Calculated properties

formula & symmetry & case & theory & remark & result & measured \\
\hline
BiScSTe2 & R3m & - & DFT-PBEsol & doubtful: the gap is so narrow that the bands may be inverted & m_h* (harmonic average over directions) 0.127 mₑ & - \\
2H-MoTe2 & P63/mmc & sheet, 2 layers & DFT-PBE & doubtful & m_h* (harmonic average over directions) 7.516 mₑ & - \\
Ga8Te4Se3S & P3m1, no. 156 & - & PBE+D3(BJ) & doubtful: the gap is so narrow that the bands may be inverted & m_h* (harmonic average over directions) 0.109 mₑ & - \\
BaPbHfZrO6 & Pmmm, no. 47 & - & r2SCAN+rVV10 & doubtful & m_h* (harmonic average over directions) 0.576 mₑ & - \\
W2Se3S & Cm, no. 8 & - & DFT (LDA) & - & m_h* (harmonic average over directions) 0.821 mₑ & - \\
WMoS3Se & Pm, no. 6 & 2D slab, 1L nanosheet & GLLB-SC & - & m_h* (harmonic average over directions) 0.510 mₑ & - \\
3R-MoS2 & R3m & sheet, 5 layers & DFT (LDA) & - & m_h* (harmonic average over directions) 0.659 mₑ & - \\
Na6AgAuO2 & Fm-3m & - & DFT (r2SCAN) & - & m_h* (harmonic average over directions) 0.571 mₑ; ΔE_mix vs. Pm-3m Na3AuO and Pm-3m Na3AgO 0.122 meV/atom & - \\
V4MoWO16 & C2, no. 5 & - & DFT (r2SCAN) & - & m_h* (harmonic average over directions) 1.886 mₑ; ΔE_mix vs. Cmm2 V2WO8 and Cmm2 V2MoO8 1.455 meV/atom & - \\
In3AlO6 & R3, no. 146 & - & PBE+D3 & doubtful & m_h* (harmonic average over directions) 2.693 mₑ & - \\
GaSc2AlN4 & Pm, no. 6 & - & optB88-vdW & - & m_h* (harmonic average over directions) 1.684 mₑ & - \\
Y6TaNbO14 & C2/m & - & DFT-PBE & - & m_h* (harmonic average over directions) 1.714 mₑ & - \\
ZrGeSi4N8 & F-43m & - & revPBE & - & m_h* (harmonic average over directions) 1.422 mₑ & - \\
α-SnSe & - & - & rev-vdW-DF2 & - & m_h* (harmonic average over directions) 0.451 mₑ & hole mass 0.15 m_e (orthorhombic, density-of-states) \\
PtZnO2 & P4/nmm, no. 129 & 2D slab, 3L & DFT (LDA) & - & m_h* (harmonic average over directions) 1.392 mₑ & - \\
Lu4MgHgS8 & F-43m & - & DFT-PBEsol & - & m_h* (harmonic average over directions) 0.426 mₑ; ΔE_mix vs. Fd-3m Lu2HgS4 and Fd-3m Lu2MgS4 0.570 meV/atom & - \\
WMoSe4 & Pmmn, no. 59 & 2D slab, 2L & GLLB-SC & - & m_h* (harmonic average over directions) 1.252 mₑ & - \\
Ge4S2SeTe & Pm & - & MS2 & - & m_h* (harmonic average over directions) 0.378 mₑ & - \\
GeBiSbTe4 & R3m, no. 160 & - & TPSS & - & m_h* (harmonic average over directions) 0.138 mₑ & - \\
Cs4GaB3Se12 & P1 & - & DFT-PBE & - & m_h* (harmonic average over directions) 1.609 mₑ; ΔE_mix vs. P21/c CsBSe3 and P21/c CsGaSe3 5.605 meV/atom & - \\
Zn3CdS2Se2 & Pm & - & DFT-PBE & - & m_h* (harmonic average over directions) 0.272 mₑ; Hill-averaged shear modulus G_H 24.66 GPa; E_VRH 64.78 GPa; maximum phonon frequency at Γ (simulation cell) 277.2 cm^-1; ΔE_mix vs. R3m Zn2SSe and R3m Cd2SSe 31.82 meV/atom; ν_H 0.313 & - \\
WSSe & R3m & sheet, 2 layers & optB86b-vdW & - & m_h* (harmonic average over directions) 1.133 mₑ & - \\
Bi3SbTe6 & Cm, no. 8 & 2D slab, 1L nanosheet & PBE+D4 & - & m_h* (harmonic average over directions) 0.527 mₑ & - \\
Tl2SrPbI6 & C2/m, no. 12 & - & DFT (r2SCAN) & doubtful & m_h* (harmonic average over directions) 1.404 mₑ & - \\
ScAuGe & F-43m, no. 216 & - & DFT (r2SCAN) & - & m_h* (harmonic average over directions) 0.222 mₑ; Hill-averaged shear modulus G_H 45.89 GPa; E_VRH 120.6 GPa; elastic modulus C11 146.8 GPa; elastic modulus C12 88.68 GPa; elastic modulus C44 62.35 GPa & - \\
RbKSeBr3Cl3 & R3m, no. 160 & - & r2SCAN+D3(BJ) & doubtful & m_h* (harmonic average over directions) 1.454 mₑ & - \\
Sb2S3 & Pnma, no. 62 & - & PBE+D3 & - & m_h* (harmonic average over directions) 0.902 mₑ & - \\
InGaSSe & R3m, no. 160 & - & PBEsol+D3(BJ) & - & m_h* (harmonic average over directions) 0.179 mₑ & - \\
BN & Fmm2 & sheet, 2 layers & DFT (LDA) & - & m_h* (harmonic average over directions) 0.646 mₑ & - \\
Ga2AlP2As & P3m1, no. 156 & - & SCAN & - & m_h* (harmonic average over directions) 0.201 mₑ & - \\
Sr4ZrTi3O12 & Im-3m, no. 229 & - & DFT-PBE & doubtful & m_h* (harmonic average over directions) 1.256 mₑ & - \\
RbK2TaO8 & I-4, no. 82 & - & mBJ & doubtful & m_h* (harmonic average over directions) 6.589 mₑ & - \\